First-principles data

Formula  Symmetry  Case  Theory  Thermopower at 900 K for a doping level of 1e+18 cm⁻³ [μV K⁻¹]  Thermopower at 900 K for a doping level of 1e+19 cm⁻³ [μV K⁻¹]  Thermopower at 900 K for a doping level of 1e+20 cm⁻³ [μV K⁻¹]
Cu2CdGeSeS3  Cm, monoclinic  mobile electrons  HSE06 + spin-orbit coupling  -416  -227  -101